DFT results

* gaseous SnF4(NHMe2), name: (dimethylamine)tetrafluorotin: ωB97M-V without VV10//ωB97X-D3(BJ) total dipole moment 7.28 D
* gaseous Hf(SiH3)4: PBE0-D3(BJ) total dipole moment 0.01 D, HOMO eigenvalue -7.34 eV, computed H-L gap 4.25 eV, vibrational zero-point energy 241.9 kJ mol⁻¹, S°(298 K) 523 J/(mol K), harmonic frequency of the strongest IR band 818 cm⁻¹
* gaseous Si(NMe2)3(Me-amd), Me-amd: N,N'-dimethylacetamidinato: PBE0-D3(BJ) total dipole moment 2.50 D, HOMO eigenvalue -6.08 eV, computed H-L gap 5.76 eV, vibrational zero-point energy 1004.6 kJ mol⁻¹, S°(298 K) 637 J/(mol K), harmonic frequency of the strongest IR band 1700 cm⁻¹
* gaseous PMe2(NMe2): PBE0-D3(BJ) total dipole moment 1.39 D, HOMO eigenvalue -6.29 eV, computed H-L gap 6.07 eV, vibrational zero-point energy 414.6 kJ mol⁻¹, S°(298 K) 385 J/(mol K), harmonic frequency of the strongest IR band 2973 cm⁻¹
* Be–Co pair (neutral atoms, isolated), μ < 0 if Co is δ−, lowest-energy electronic solution found: scalar-relativistic r2SCAN electric dipole moment μ(r = 1.4 Å) 1.05 D, electric dipole moment μ(r = 1.5 Å) 1.20 D, electric dipole moment μ(r = 1.6 Å) 1.43 D
* gaseous HfS, name: hafnium monosulfide: ωB97M-V without VV10//ωB97X-D3(BJ) total dipole moment 4.46 D
* gaseous Ga2(C8H15N2)2(Et)4 (C8H15N2 has SMILES CCC(C)N=C1CCC[N-]1), from the crystal with space group P21/c, 2 formula units per primitive cell, hypothetical packing copied from the Al analogue: rev-vdW-DF2 total dipole moment 0.84 D, lowest harmonic frequency 29 cm⁻¹, average Ga–N bond length 2.015 Å, average Ga–C bond length 2.002 Å
* gaseous MoO2((CH3)3CNH)Cl: ωB97X-D3(BJ) permanent dipole moment 4.94 D
* Nb–Ir pair (neutral atoms, isolated), μ < 0 if Ir is δ−, lowest-energy electronic solution found: scalar-relativistic r2SCAN electric dipole moment μ(r = 0.8 Å) -3.84 D, electric dipole moment μ(r = 0.9 Å) -4.01 D, electric dipole moment μ(r = 1 Å) -4.18 D, electric dipole moment μ(r = 1.1 Å) -4.33 D, electric dipole moment μ(r = 1.2 Å) -2.38 D, electric dipole moment μ(r = 1.3 Å) -0.66 D
* Fe–Ta pair (neutral atoms, isolated), μ < 0 if Ta is δ−, lowest-energy electronic solution found: scalar-relativistic r2SCAN electric dipole moment μ(r = 1.3 Å) 0.27 D, electric dipole moment μ(r = 1.4 Å) 0.51 D, electric dipole moment μ(r = 1.5 Å) 0.77 D, electric dipole moment μ(r = 1.6 Å) 0.99 D, electric dipole moment μ(r = 1.8 Å) 0.67 D
* gaseous [Ga(OMe)3]2: PBE0-D3(BJ) total dipole moment 0.04 D, HOMO eigenvalue -7.55 eV, computed H-L gap 6.94 eV, vibrational zero-point energy 664.2 kJ mol⁻¹, S°(298 K) 680 J/(mol K), harmonic frequency of the strongest IR band 1118 cm⁻¹
* gaseous TeCl(SMe), name: chloro(methanethiolato)tellurium: ωB97M-V without VV10//ωB97X-D3(BJ) total dipole moment 2.39 D
* gaseous PH2Ph, name: phenylphosphine: ωB97M-V without VV10//ωB97X-D3(BJ) total dipole moment 1.24 D
* gaseous SnMe3(acac), acac: acetylacetonato: PBE0-D3(BJ) total dipole moment 1.68 D, HOMO eigenvalue -6.66 eV, computed H-L gap 5.47 eV, vibrational zero-point energy 578.3 kJ mol⁻¹, S°(298 K) 554 J/(mol K), harmonic frequency of the strongest IR band 1573 cm⁻¹
* gaseous Rh(CH3O)(acac)2, acac: acetylacetonate: ωB97X-D3(BJ) permanent dipole moment 1.05 D
* B–Si pair (neutral atoms, isolated), μ < 0 if Si is δ−, lowest-energy electronic solution found: scalar-relativistic r2SCAN electric dipole moment μ(r = 1.3 Å) 0.26 D, electric dipole moment μ(r = 1.4 Å) 0.29 D, electric dipole moment μ(r = 1.5 Å) 0.01 D, electric dipole moment μ(r = 1.6 Å) 0.10 D
* gaseous Ge(NH2)2(NMe2)2: PBE0-D3(BJ) total dipole moment 0.15 D, HOMO eigenvalue -5.99 eV, computed H-L gap 5.63 eV, vibrational zero-point energy 570.0 kJ mol⁻¹, S°(298 K) 480 J/(mol K), harmonic frequency of the strongest IR band 2958 cm⁻¹
* gaseous GaMe3(NH3), name: amminetrimethylgallium: ωB97M-V without VV10//ωB97X-D3(BJ) total dipole moment 4.32 D
* gaseous GeMe3(SiCl3): PBE0-D3(BJ) total dipole moment 3.01 D, HOMO eigenvalue -7.80 eV, computed H-L gap 7.40 eV, vibrational zero-point energy 305.7 kJ mol⁻¹, S°(298 K) 491 J/(mol K), harmonic frequency of the strongest IR band 569 cm⁻¹
* gaseous Rh(CO)3, name: tricarbonylrhodium: ωB97M-V without VV10//ωB97X-D3(BJ) total dipole moment 0.49 D
* gaseous Cu(acac)(N2), acac: acetylacetonato: PBE0-D3(BJ) total dipole moment 0.64 D, HOMO eigenvalue -6.31 eV, computed H-L gap 4.86 eV, vibrational zero-point energy 316.4 kJ mol⁻¹, S°(298 K) 445 J/(mol K), harmonic frequency of the strongest IR band 1650 cm⁻¹
* He–Sn pair (neutral atoms, isolated), μ < 0 if Sn is δ−, lowest-energy electronic solution found: scalar-relativistic r2SCAN electric dipole moment μ(r = 0.35 Å) -0.50 D, electric dipole moment μ(r = 0.4 Å) -0.55 D, electric dipole moment μ(r = 0.45 Å) -0.66 D, electric dipole moment μ(r = 0.5 Å) -0.85 D, electric dipole moment μ(r = 0.6 Å) -1.48 D, electric dipole moment μ(r = 0.7 Å) -2.18 D
* S–Hg pair (neutral atoms, isolated), μ < 0 if Hg is δ−, lowest-energy electronic solution found: scalar-relativistic r2SCAN electric dipole moment μ(r = 1.3 Å) 1.92 D, electric dipole moment μ(r = 1.4 Å) 2.20 D, electric dipole moment μ(r = 1.5 Å) 2.50 D, electric dipole moment μ(r = 1.6 Å) 2.82 D, electric dipole moment μ(r = 1.8 Å) 3.45 D, electric dipole moment μ(r = 2 Å) 4.00 D
* gaseous Fe(C7H16N3)2(tmeda) (C7H16N3 has SMILES CC(C)[N-]N=NC(C)(C)C), from the crystal with space group C2/c, 2 formula units per primitive cell: rev-vdW-DF2 total dipole moment 5.23 D, average Fe–N bond length 2.189 Å
* an isolated pair of neutral Cr and Ta atoms, lowest electronic state found, positive if the Ta end is positive: scalar-relativistic r2SCAN electric dipole moment μ(r = 0.7 Å) 3.00 D, electric dipole moment μ(r = 0.8 Å) -0.92 D, electric dipole moment μ(r = 0.9 Å) -1.19 D, electric dipole moment μ(r = 1 Å) -1.17 D, electric dipole moment μ(r = 1.1 Å) -1.21 D, electric dipole moment μ(r = 1.2 Å) -1.33 D
* gaseous [V(OMe)4]2: PBE0-D3(BJ) (remark: a ground state's spin is unsure) total dipole moment 0.01 D, HOMO eigenvalue -6.54 eV, computed H-L gap 4.56 eV, vibrational zero-point energy 890.2 kJ mol⁻¹, S°(298 K) 773 J/(mol K), harmonic frequency of the strongest IR band 1134 cm⁻¹
* gaseous Ru(cyclo[C(CH(CH3)2)CHCHC(CH2)CHCH])(chd), chd: 1,3-cyclohexadiene: ωB97X-D3(BJ) permanent dipole moment 2.10 D
* gaseous RuH(CO), name: carbonylhydridoruthenium: ωB97M-V without VV10//ωB97X-D3(BJ) total dipole moment 4.01 D
* gaseous HfCl4(thf), name: tetrachloro(tetrahydrofuran)hafnium: ωB97M-V without VV10//ωB97X-D3(BJ) total dipole moment 7.12 D
* gaseous SnH3(NCO): PBE0-D3(BJ) total dipole moment 3.59 D, HOMO eigenvalue -8.23 eV, computed H-L gap 7.43 eV, vibrational zero-point energy 87.8 kJ mol⁻¹, S°(298 K) 330 J/(mol K), harmonic frequency of the strongest IR band 2352 cm⁻¹
* gaseous WCl5(NH2Me): PBE0-D3(BJ) total dipole moment 5.36 D, HOMO eigenvalue -6.56 eV, computed H-L gap 2.35 eV, vibrational zero-point energy 197.5 kJ mol⁻¹, S°(298 K) 486 J/(mol K), harmonic frequency of the strongest IR band 368 cm⁻¹
* gaseous Ti(NMe2)3, name: tris(dimethylamido)titanium: ωB97M-V without VV10//ωB97X-D3(BJ) total dipole moment 0.00 D